## otherwise clean Si(001)-2×1, reaction GeH3* → GeH2* + H* (decomposition of an adsorbed fragment; the group's H moves to a surface Si atom that is bonded to its site, and its Ge atom bonds to a surface Si atom that is bonded to its site) at neighbouring atoms of two dimers in one row (Si-GeH3 and Si-H), 2.36 nm² cell
r2SCAN+rVV10 results
ZPE contribution to the activation energy: -0.03 eV

## OH-terminated α-cristobalite SiO<sub>2</sub>(101) (4.9 single silanols/nm²), etch step (*O)2SiF2 + HF(g) → (*O)SiF3 + *OH (HF breaking the Si-O back bond; once the site has reacted with 1 HF), 1.63 nm² cell
r2SCAN+rVV10 results
ZPE correction to the activation energy from the adsorbed state: -0.07 eV
zero-point energy correction to the transition-state energy, relative to the separated reactants: 0.01 eV
zero-point correction to the adsorption energy before reaction: 0.08 eV
zero-point correction to ΔE<sub>r</sub>, infinitely separated reactants to product: 0.10 eV

## fluorinated anatase TiO2(101), with 5.2 terminal F and 5.2 bridging F per nm², etch step *TiF2 + HF(g) → *TiF2-F + H (on 1 F) (HF splitting its H-F bond), 1.16 nm² cell
r2SCAN+rVV10 results
zero-point energy correction to the barrier relative to the adsorbed reactant: -0.04 eV
ZPE correction to the transition-state energy relative to the separated reactants: 0.02 eV
ZPE correction to the reactant adsorption energy: 0.06 eV

## clean Si(001)-2×1, with one C atom in the nearest like top site that isn't bonded to the site, reaction AsH3(g) → AsH2* + H* (dissociative adsorption) at the two atoms of one dimer (bare Si and bare Si), 2.36 nm² cell
r2SCAN+rVV10 results
ZPE correction to the activation barrier, relative to the adsorbed state: -0.08 eV
zero-point energy correction to the transition-state energy relative to the separated reactants: -0.01 eV
zero-point energy correction to the adsorption energy before reaction: 0.07 eV
change in the product's energy relative to the separated reactants on including ZPE: 0.07 eV